DFT results

[r²SCAN+rVV10] La4GeBiS2 (P2/m): interband ε2 (3 eV) = 8.0, interband ε2 (5 eV) = 7.5
[DFT-r2SCAN] orthorhombic MoNiPd (Imm2, No. 44): energy of formation = 0.0 eV per atom